First-principles data

Compound & Space group & Functional & Result \\
\hline
ZrTeSe4 & C2/m, no. 12 & r2SCAN+rVV10 & computed direct band gap 0.71 eV; bandgap calculated with spin–orbit coupling (SOC) 0.59 eV \\
Rb2NaRhBr6 & P-3m1 & HSE06 & computed direct band gap 3.00 eV; bandgap calculated with spin–orbit coupling (SOC) 2.91 eV \\
hexagonal La(OH)3 & P63/m & GW (G₀W₀@r2SCAN) & computed direct band gap 6.49 eV; renormalisation factor Z at the valence-band maximum 0.78; quasiparticle weight at the conduction band minimum 0.85; bandgap calculated with spin–orbit coupling (SOC) 6.49 eV; computed minimum direct band gap with spin-orbit coupling 6.49 eV \\
CeNa2KI6 & R3, no. 146 & HSE06 & computed direct band gap 4.33 eV \\
KCu4AsS4 & P21 & HSE06 & computed direct band gap 2.29 eV; bandgap calculated with spin–orbit coupling (SOC) 2.22 eV \\
lanthanum oxyhydroxide & P2_1/m, no. 11 & r2SCAN & computed direct band gap 4.60 eV \\
Cd2ClF3 & Cmcm, no. 63 & HSE06 & computed direct band gap 4.56 eV; bandgap calculated with spin–orbit coupling (SOC) 4.34 eV \\
InMg2SbN4 & Pmn2_1, no. 31 & HSE06 & computed direct band gap 2.24 eV; bandgap calculated with spin–orbit coupling (SOC) 2.24 eV; computed minimum direct band gap with spin-orbit coupling 2.24 eV \\
Ruddlesden–Popper Zr2Ba3O7 & - & HSE06 & computed direct band gap 4.85 eV; bandgap calculated with spin–orbit coupling (SOC) 4.69 eV \\
CsGeClF2 & P2_1/m, no. 11 & HSE06 & computed direct band gap 4.48 eV; bandgap calculated with spin–orbit coupling (SOC) 4.47 eV \\
Ca11Si4O18S & I4/mmm, no. 139 & HSE06 & computed direct band gap 5.03 eV; bandgap calculated with spin–orbit coupling (SOC) 5.03 eV \\
GaIn2F5 & I4mm, no. 107 & HSE06 & computed direct band gap 3.50 eV; bandgap calculated with spin–orbit coupling (SOC) 3.34 eV \\
Ra2BiTaO6 & C2/m & HSE06 & computed direct band gap 3.79 eV; bandgap calculated with spin–orbit coupling (SOC) 3.02 eV; computed minimum direct band gap with spin-orbit coupling 3.02 eV \\
Sn4Au4Hf3 & I-42m, no. 121 & HSE06 & computed direct band gap 1.28 eV; bandgap calculated with spin–orbit coupling (SOC) 0.60 eV; computed minimum direct band gap with spin-orbit coupling 1.18 eV \\
Rb2LiCrS4 & Fddd & HSE06 & computed direct band gap 1.21 eV \\
AmScRa2O6 & Fm-3m, no. 225 & HSE06 & computed direct band gap 2.90 eV \\
Rb5AgO2(CO3) & Pmm2 & HSE06 & computed direct band gap 2.49 eV; bandgap calculated with spin–orbit coupling (SOC) 2.46 eV \\
AlTi3S6 & C2/c & HSE06 & computed direct band gap 1.25 eV \\
barium amide & I4_1/amd, no. 141 & HSE06 & computed direct band gap 3.53 eV; bandgap calculated with spin–orbit coupling (SOC) 3.44 eV \\
TaSeO5 & P1, no. 1 & HSE06 & computed direct band gap 4.93 eV; bandgap calculated with spin–orbit coupling (SOC) 4.68 eV; computed minimum direct band gap with spin-orbit coupling 4.86 eV \\
PtSBr2 & P-1, no. 2 & HSE06 & computed direct band gap 2.33 eV; bandgap calculated with spin–orbit coupling (SOC) 2.26 eV; computed minimum direct band gap with spin-orbit coupling 2.26 eV \\
UH2I2 & P-3m1, no. 164 & HSE06 & computed direct band gap 2.61 eV \\
RaH4S3 & Pmc2_1, no. 26 & r2SCAN+rVV10 & computed direct band gap 4.08 eV; bandgap calculated with spin–orbit coupling (SOC) 4.02 eV \\
C26H14F4I2N6 & P-1 & r2SCAN+rVV10 & computed direct band gap 3.02 eV; bandgap calculated with spin–orbit coupling (SOC) 3.01 eV \\
FeLuTeO6 & P-31c, no. 163 & HSE06 & computed direct band gap 3.94 eV; bandgap calculated with spin–orbit coupling (SOC) 3.88 eV \\
InAg3Br2Cl6 & C2/m, no. 12 & HSE06 & computed direct band gap 0.73 eV \\
V3O5F & P2/m, no. 10 & HSE06 & computed direct band gap 1.59 eV \\
CrAuS2 & R-3m, no. 166 & HSE06 & computed direct band gap 2.64 eV; bandgap calculated with spin–orbit coupling (SOC) 1.73 eV \\
dicalcium ferrite & Ima2, no. 46 & HSE06 & computed direct band gap 3.33 eV \\
C12H15N7O2 & P2_1/m, no. 11 & HSE06 & computed direct band gap 4.16 eV; bandgap calculated with spin–orbit coupling (SOC) 4.08 eV \\
RaCa2(CO3)2F2 & Cmcm & HSE06 & computed direct band gap 6.90 eV; bandgap calculated with spin–orbit coupling (SOC) 6.83 eV; computed minimum direct band gap with spin-orbit coupling 6.90 eV \\
GdSrBaSbO6 & P-1, no. 2 & HSE06 & computed direct band gap 5.68 eV; bandgap calculated with spin–orbit coupling (SOC) 5.61 eV \\